DFT results

We ran r2SCAN on Ba2Pd5Ga4 (Fmmm, #69) and found that its states at the Fermi level is 0.51 per eV per atom.

We ran r2SCAN on Sr2In17 (R-3m, #166) and found that its states at the Fermi level is 0.38 per eV per atom.